Computed values

GGA-PBEsol gives tetragonal InGaN2 (space group I-42d) ((001) in-plane biaxial strain of -1%) a volume of 13.2 Å³ per atom.

r2SCAN+D3(BJ)-ATM predicts that Ag3PS4 (space group Pmn21) (+0.5% biaxial strain in the (001) plane) has an energy relative to the unstrained cell of 0.274 meV/atom and a mean in-plane stress, positive in tension of 0.419 GPa.

GGA-PBEsol predicts that rhombohedral Pd3Co2CuIn6 (space group R-3) has an elastic constant C33 of 162.1 GPa, an elastic constant C44 of 54.42 GPa and a Poisson's ratio (Hill average) of 0.410.

vdW-DF2 gives Cs3SO4Br (space group P-43m) a formation energy of -1.85 eV per atom.